DFT results

According to r2SCAN on HSE06 geometries, Co_i–Ge_Si in elemental silicon (charge +1, spin 1, about C2v symmetry, nucleus: Si with 4 Si at 2.36 to 2.39 Å and 1 Co at 2.73 Å, 2.73 Å from the atom with the most spin) has a net spin on the atom (in its Voronoi cell) of -0.006 electrons.
At the r2SCAN+rVV10 level, a surface O atom (bonded to 3 Hf; 3.2 Å below the surface's top heavy atom; one of 3 alike) of hydroxylated (-111) face of monoclinic-phase HfO2 bearing 2.3 terminal and 2.3 bridging OH groups per square nanometer shows a shortest bond length O-Hf of 1.99 Å and a longest bond length O-Hf of 2.16 Å.
According to GGA-PBEsol, randomly located silicon vacancy defects (V_Si) in hexagonal niobium disilicide (P6_222) (3.2 per 100 lattice sites, or 5% of the Si sites) has a density of states at the Fermi level of 0.36 states/(eV atom).
According to r2SCAN+rVV10, a shorted thin-film capacitor of wurtzite-structured AlN(0001) with Si-terminated CoSi2(001) as top and bottom electrodes (8 cation planes thick, fluorite-type CoSi2 strained to fit the film, abrupt single-domain model) (remark: this method missed its lab check; an electrode reconstructed; includes any change in the interface's bonding) has a change in the electron barrier on polarization switching (pointing away from the electrode minus toward it) of -1.18 eV, a change in the electron barrier on polarization switching (pointing away from the electrode minus toward it, scaled to a thick film) of -1.13 eV and an effective screening length of -0.037 Å.
At the r²SCAN level, an O atom (bonded to 3 Ga; 3.23 Å from the defect) at an O vacancy holding one H (charge +1; as H on metal; the missing O was bonded to 2 Ga and 1 Zn; nearest metals Ga at 1.8 Å, Zn at 2.2 Å, Ga at 2.8 Å, Ga at 3.1 Å and Ga at 3.3 Å) in amorphous Ga-Zn-O with Ga:Zn = 2:1 (remark: such values missed their lab check; a learned potential made the glass) shows a quadrupole coupling C_Q of ¹⁷O of 5.88 MHz and a field-gradient asymmetry η of 0.66.
At the r2SCAN + Boltzmann transport with a constant relaxation time level, hexagonal CaRh3B2 (P6/mmm) (r2SCAN structure) (remark: this method missed its lab check on Hall coefficients for a constant mean free path; a component's sign depends on the scattering that is assumed) shows an ordinary weak-field Hall coefficient at 295 K (negative if electron-like) (field along a) of 3.53 ×10⁻¹⁰ m³/C, an ordinary weak-field Hall coefficient at 295 K (negative if electron-like) (field along c) of 3.79 ×10⁻¹⁰ m³/C and an ordinary weak-field Hall coefficient at 295 K (negative if electron-like) (averaged over directions) of 3.62 ×10⁻¹⁰ m³/C.
According to r2SCAN+rVV10, tetragonal (P42/nmc) Hf0.5Zr0.5O2:Ga with Ga at a cation-site fraction of 6.25% and compensating V_O at an O-site fraction of 1.56% (clamped to the polar phase's (001) plane at -1% biaxial strain, in its own lowest orientation, one quasi-random Hf15Zr15Ga2O63 cell) has a volume per cation site of 32.78 Å³ and a mean in-plane stress (positive if tensile) of -3.3 GPa.
At the B2GP-PLYP-D3(BJ)//ωB97X-D3(BJ) level, gaseous TiOI⁻ (triplet, anion of: iodooxotitanium) (remark: the singlet is spin-contaminated, so the true gap is probably about twice this) shows an electronic energy of the singlet relative to the triplet of 0.18 eV.
According to ωB97M-V/SMD//B3LYP-D4, the aqueous In(OH)2(H2O)-OIn(OH)2(H2O) + H2SO4 reaction (In–O cleavage, In2O3 cluster model) (3 further explicit waters, etchant at 1 mol/L, its parts already together, a path on which the metal first binds the new group) (remark: this method missed its lab check; includes the metal's uptake of water; the metal may hold too few waters; forms with a further bridge, which can be much lower, were left out) has a Gibbs energy of the product complex relative to the separated reactants (25 °C) of -110.9 kJ/mol.
According to optB88-vdW//rev-vdW-DF2, the reaction CH2CHO* → CH2CO* + H* on Ru(0001) (remark: not checked against measurements) has a reaction energy (each species adsorbed separately) of -0.25 eV.
At the rev-vdW-DF2 level, the reaction NiCp(NO)* → Ni(NO)* + (Cp)* on Si-terminated NiSi2(111) (remark: this method missed its lab check) shows an activation barrier from the adsorbed reactant of 0.23 eV and an energy of the transition state relative to the gas-phase reactant of -1.31 eV.
According to HSE06 ΔSCF on r2SCAN geometries, a Ga atom (with a share of the trapped electrons; neighbours O at 1.90, 1.90 and 1.91 Å; nearest metal In at 2.68 Å; 1.75 Å from the defect) at an O vacancy holding one H (charge -1; as H on metal; the missing O was bonded to 1 In and 2 Ga; nearest metals In at 1.6 Å, Ga at 1.7 Å, Ga at 2.0 Å, Zn at 3.4 Å and In at 3.8 Å) in amorphous multicomponent oxide with In, Ga and Zn cations in a mole ratio of 1:2:1 (remark: not checked against measurements; a learned potential made the glass; metals trap two of the electrons, and in HSE06 such forms are almost never as stable as charge +1; without the cell's charged background, about 0.2 eV higher per unit of positive charge) has a core-level Ga 2p binding-energy shift (relative to its element's mean in the defect-free film) of -0.51 eV.
According to r2SCAN+rVV10, bis(cyclopentadienyl)dihydridomolybdenum adsorbed on a-SiO2 with a surface OH coverage of 4.1 per nm² (1.45 nm² cell) (remark: not checked against measurements; one patch of a glass that a learned potential made; the slab has a lower form) has a molecular adsorption energy (negative if bound) of -1.25 eV.
According to HSE06 (partly with r2SCAN force constants) + T-matrix and Boltzmann transport, Na on Si's site in 3C-SiC (F-43m) (neutral, 3 unpaired electrons) (remark: the same calculation in r2SCAN missed its lab check; leaves out scattering by the defect's spin or reorientation; may not be converged in the phonon mesh; the change in the bonds probably reaches beyond the atoms calculated; from a small supercell, whose images affect the defect strongly) has a lattice thermal conductivity at 300 K (1e17 defects/cm³) of 538 W/(m K), a lattice thermal conductivity at 300 K (1e18 defects/cm³) of 516 W/(m K), a lattice thermal conductivity at 300 K (1e19 defects/cm³) of 414 W/(m K) and a lattice thermal conductivity at 300 K (1e20 defects/cm³) of 224 W/(m K).
According to r2SCAN + T-matrix and Boltzmann transport, H_i in beta-trisilicon tetranitride (P6_3/m) (charge -1, no free-carrier scattering, 1e20 defects/cm³, 300 K, relaxation-time approximation) (remark: this method missed its lab check on dopants that give free carriers; the defect's scattering is probably a little low; this method makes the pure crystal's conductivity far too high) has a phonon frequency (below which 50% of the heat is carried) of 4.1 THz and a phonon mean free path (below which 50% of the heat is carried) of 340 nm.
According to LAK on r2SCAN geometries, an O atom (bonded to 1 In, 1 Ga and 1 Zn; 3.07 Å from the defect) at an O vacancy holding one H (charge -1; as H on metal; the missing O was bonded to 2 In and 2 Zn; nearest metals In at 1.5 Å, In at 2.1 Å, Zn at 2.5 Å, Zn at 2.6 Å and Ga at 3.9 Å) in reduced-density amorphous InGaZnO4 (ρ = 5.24 g cm⁻³) (remark: such values missed their lab check; a learned potential made the glass; metals trap two of the electrons, and in HSE06 such forms are almost never as stable as charge +1) has a quadrupole coupling C_Q of ¹⁷O of 4.84 MHz.